When the reaction Ru(chd)(CO)3 → Ru(CO)3* + chd* (Ru(chd)(CO)3 = tricarbonyl(1,3-cyclohexadiene)ruthenium) at a full inhibitor layer of pyridine (bound by pyridine → C5H4N* + ½ H2; 4.7 per nm²), less one molecule per cell, on pristine Cu(111) (1.48 nm² slab cell, gas phase at 10 Pa) is calculated with transition-state theory on optB88-vdW//r²SCAN+rVV10 (remark: not checked against measurements; from a constrained structure, not a true saddle; the inhibitors move aside, over an unknown barrier; with estimated vibrations), the Arrhenius activation energy of the surface reaction starting from the adsorbed state at 250 °C is 2.86 eV, the log10(k/s⁻¹) from the adsorbed state at 250 °C is -13.5, the log10(k$_{rev}$/s⁻¹) at 250 °C is -13.2 and the log10 of the reaction probability per surface collision at 250 °C is -24.4.
We ran transition-state theory on optB88-vdW//r²SCAN+rVV10 on the reaction Hf(MeCp)2Me(OMe) → Hf(MeCp)2(OMe)* + Me* (opening one of the surface's Si-O bonds; Hf(MeCp)2Me(OMe) = methoxo(methyl)bis(methylcyclopentadienyl)hafnium) on dehydrated amorphous SiO$_2$ with 1.4 free OH groups per nm² and strained, exposed Si atoms (1.45 nm² slab cell, gas phase at 10 Pa) (remark: r2SCAN+rVV10 missed its lab check on sticking probabilities; a higher saddle may lie on the way; one patch of a glass that a learned potential made; the slab has a lower form) and found that its Arrhenius activation energy of the surface reaction starting from the adsorbed state at 250 °C is 0.93 eV, its log10(k/s⁻¹) from the adsorbed state at 250 °C is 4.0, its log10(k$_{rev}$/s⁻¹) at 250 °C is -11.2 and its log10 of the reaction probability per surface collision at 250 °C is 0.0.
We ran transition-state theory on r²SCAN+rVV10 on the reaction Hf(NMe2)4 → HfC8H24N4(H)* (in which the surface's O-H bond parts, with what it took from the surface in brackets; Hf(NMe2)4 = tetrakis(dimethylamido)hafnium) at a full inhibitor layer of octylphosphonic acid (bound by OctPO3H2 + OH* → PC8H17O3* + H* + H2O; 5.0 per nm²), less one molecule per cell, on amorphous HfO$_2$ with 6.7 OH/nm² (1.19 nm² slab cell, gas phase at 10 Pa) (remark: not checked against measurements; from a constrained structure, not a true saddle; one patch of a glass that a learned potential made; the reference layer relaxed to a lower form; with estimated vibrations) and found that its Arrhenius activation energy of the surface reaction starting from the adsorbed state at 250 °C is 3.57 eV, its log10 of the frequency factor for reaction of the adsorbed molecule in s⁻¹ at 250 °C is 9.9, its log10(k/s⁻¹) from the adsorbed state at 250 °C is -24.5 and its log10 of the reaction probability per surface collision at 250 °C is -37.7.
When the reaction F* + MoO2Cl2 → MoO2FCl2* (bound by one of its O in the place of that F) on fluorine-terminated TiN(111) with fluorine on every site that the next nitrogen layer would occupy (0.93 nm² slab cell, gas phase at 10 Pa) is calculated with transition-state theory on r²SCAN+rVV10 (remark: this method missed its lab check on sticking probabilities; a higher saddle may lie on the way; includes a rearrangement of the surface; the saddle may be that of another motion), the Arrhenius activation energy of the surface reaction starting from the adsorbed state at 250 °C is 0.02 eV, the log10 of the frequency factor for reaction of the adsorbed molecule in s⁻¹ at 250 °C is 13.0, the log10(k/s⁻¹) from the adsorbed state at 250 °C is 12.8 and the base-10 logarithm of the per-site forward rate in s⁻¹ at 250 °C, assuming no reverse reaction is 4.2.